First-principles data

Formula; Space group; System; experiment; Method; Remark; Result
Ta2Ti2Si3Ge; Pmmm; 1 + 1 superlattice; -; PET-MAD-S 1.6 (machine-learned potential); -; bulk modulus 144 GPa
trigonal ordered CdTe0.5Se0.5; P3m1; -; -; WC; doubtful: the gap is so narrow that the bands may be crossed or inverted; calculated band gap 0.13 eV
CoPdPtNi2; Pc; 2 + 2 superlattice; -; DFT-PBEsol; -; "density of states within about 0.4 eV of the Fermi level 1.308 states/eV per atom; spin polarisation near the Fermi level -57.10 %; largest spin moment on one atom 1.829 μB"
monoclinic yttrium orthoniobate; P21; -; -; PW91; -; hole mass (harmonic mean over directions) 2.041 m_e
orthorhombic CrMnN2F2; Cmm2; 2 + 2 superlattice; -; DFT-PBEsol; -; "density of states within about 0.4 eV of the Fermi level 0.298 states/eV per atom; spin polarisation near the Fermi level 70.22 %; largest spin moment on one atom 2.987 μB"
monoclinic ordered Al0.5Ga0.5B2N3; Pm; 1 + 1 superlattice; -; DFT (LDA); doubtful: it includes the strain energy of another functional's geometry; energy of formation -1.05 eV/atom
orthorhombic Sb3AlP4; Pmm2; -; -; DFT (LDA); -; density of states within about 0.4 eV of the Fermi level 0.223 states/eV per atom
vanadium(IV) sulfide; -; two-dimensional (2D) nanosheet, two layers, parallel, S over V; -; PBE+D3(BJ); -; work function 5.96 eV
rhombohedral ScYN2; R-3m; -; -; DFT-PBE; -; density of states within about 0.4 eV of the Fermi level 0.040 states/eV per atom
BiSbSeTe2; -; sheet, two layers, parallel, Te over Bi; -; PBE+D3(BJ); -; "lattice constant a 4.224 Å; mean distance to the nearest neighbour 2.976 Å; height between the outermost atoms 17.58 Å; spacing of the two layers' centres 10.22 Å"
monoclinic ordered NiPtGe0.5Si1.5; Pm; 2 + 2 superlattice; -; DFT-PBE; -; energy of formation -0.53 eV/atom
hexagonal MoTeSe; P63mc; -; -; r2SCAN+rVV10; -; mean electron mass 0.54 m_e
rhombohedral WCs2Br3Cl3; R3m; 1 + 1 superlattice; -; DFT-PBE; doubtful; density of states within about 0.4 eV of the Fermi level 0.817 states/eV per atom
orthorhombic AgCoBa2As2; Pmm2; -; -; DFT-PBEsol; -; net moment 0.20 μB/atom
rock-salt caesium chloride; Fm-3m; -; a = 6.94 Å (β, NaCl type), density 3.23 g/cm³ (halite type, high-temperature phase); DFT-PBEsol; -; "lattice constant a 6.900 Å; density 3.404 g/cm³; mean distance to the nearest neighbour 3.450 Å; mean distance from Cl to its 6 nearest neighbours 3.450 Å"
tetragonal ordered InP0.5As0.5; P-4m2; -; -; PBEsol+D3(BJ); doubtful: the gap is so narrow that the bands may be inverted; hole mass (harmonic mean over directions) 0.050 m_e
GeSb2Te4; -; sheet, two layers, turned 180°, Te over a deeper Te; -; DFT-PBE; doubtful; work function 3.83 eV
ordered In0.5Ga0.5Se0.5Te0.5; -; two-dimensional (2D) nanosheet, two layers, parallel, Se over a hollow; -; PBE+D3(BJ); doubtful; ionization energy 4.79 eV
calcium dichloride; -; two-dimensional (2D) nanosheet, two layers, parallel, Cl over Cl; -; r2SCAN+D3(BJ); -; ionization energy 8.47 eV
MoN; P63/mmc; -; -; DFT-PBEsol; -; density of states within about 0.4 eV of the Fermi level 0.420 states/eV per atom
trigonal WNbSe2Te2; P3m1; -; -; DFT (LDA); -; calculated band gap 0.00 eV
cubic barium dichloride; -; -; BaCl2 (Pnma): bulk modulus 47.2 GPa; DFT-PBE; -; bulk modulus 30 GPa
Cu2InGaO4; P-6m2; 2 + 2 superlattice; -; RPBE+D3; doubtful; hole mass (harmonic mean over directions) 3.114 m_e
rhombohedral RbYbSSe; R3m; -; -; PBEsol+D3(BJ); doubtful: it includes the strain energy of another functional's geometry; energy of formation -1.42 eV/atom